## AlF<sub>3</sub> (bulk) [R-3c], etch reaction AlF3(s) + CO(g) → AlF3(CO)(g)
rev-vdW-DF2//r²SCAN+rVV10 results
remark: only r2SCAN+rVV10 has a lab check's verdict
overall energy of reaction per atom etched: 2.19 eV